WC gives Br1 F2 Na1 (R-3m, no. 166) (-3.6% biaxial strain in the (0001) plane) a V/N of 17.8 Å³ per atom.

MACE-MPA-0 (machine-learned potential) predicts that Cu3 K1 Rb2 Sb2 (R-3m, no. 166) has an incompressibility of 21 GPa.

r2SCAN meta-GGA predicts that Lu1 Mg5 (P4/mmm, no. 123) has an enthalpy of formation of -0.02 eV/atom.

r2SCAN meta-GGA predicts that Mg3 Mn1 Ni2 (P4/mmm, no. 123) (remark: not the ground state) has a V/N of 15.3 Å³ per atom.